Calculated properties

Task: estimate the DFT (r2SCAN) result for CaAuAl (Pnma).
Answer: E<sub>form</sub> of the lowest-energy stoichiometric antisite pair 0.99 eV